First-principles data

trigonal HfSnTe4 [P3m1], Te-site Bi (site 3 of 4), 1 in 16
functional: rev-vdW-DF2
substitution energy: 1.53 eV

tetragonal Ta8Zn [I4/mmm]
functional: DFT-PBEsol
mean atomic volume: 17.3 Å^3/atom

orthorhombic Co4Mo4Ti7V [Immm], close pair
functional: HSE12s
remark: doubtful: it includes the strain energy of another functional's geometry
binding energy E_b of the defect pair (negative for attraction): 0.060 eV

tetragonal FrLiO4W [I-4], neutral Fr-site vacancy, 28-atom cell
functional: TASK
total magnetization of the cell: 1 μ_B
highest spin magnetic moment among all atomic sites: 0.083 μ_B

monoclinic MgPb3S5Sn [Cm], neutral Pb self-interstitial, 30-atom cell, from the pure elements
functional: vdW-DF3-opt1
remark: doubtful: it includes the strain energy of another functional's geometry
formation energy E_f: 2.13 eV

Zr3FeAl3Si2 [P-62m], (10-10) surface, 22.8 Å film
functional: r²SCAN+rVV10
electron work function: 3.68 eV

monoclinic SbSc4Se2Te [P2/m]
functional: DFT-r2SCAN
length of lattice vector a: 6.931 Å
b lattice parameter: 3.992 Å
cell parameter along the c axis: 6.985 Å
crystallographic density D_x: 5.343 g cm⁻³
average nearest-neighbor distance: 2.770 Å
β angle of the conventional unit cell: 109.2 °

tetragonal Cl4Cs2F2Se [I4/mmm]
functional: DFT-HSE06
calculated largest energy gap near the Fermi level: 3.558 eV
calculated gap between the highest occupied and lowest unoccupied levels: 3.558 eV

Pt4S2Se3Te3 [Cm], sheet, 2 layers
functional: DFT (LDA)
remark: doubtful
electron work function: 4.41 eV

orthorhombic CuSr2 [Pnma], (010) surface plane, 8.6 Å film
functional: DFT-r2SCAN
mean density of states in a window of roughly ±0.2 eV centred on E_F: 0.831 states/eV per atom

orthorhombic Al3Li2Ni3Sc3Zn [Imm2]
functional: PET-OMat-S (machine-learned potential)
K_0: 93 GPa

tetragonal ErOs2Si2 [I4/mmm], (100) surface plane, 6.2 Å film
functional: DFT-PBEsol
electron work function: 4.41 eV

monoclinic AsIn3NSb [Cm]
functional: DFT-r2SCAN
mean density of states in a window of roughly ±0.2 eV centred on E_F: 0.101 states/eV per atom

monoclinic CuIr [C2/m]
functional: DFT-HSE06
mean density of states in a window of roughly ±0.2 eV centred on E_F: 0.674 states/eV per atom

tetragonal LiO4PZn [I-4], (100) surface plane, 7.1 Å film
functional: optB88-vdW
E_vac − E_CBM: 3.66 eV

hexagonal Ag5Au [P-62m], (10-10) surface plane, 4.3 Å film
functional: DFT-PBEsol
remark: doubtful
electron work function: 4.59 eV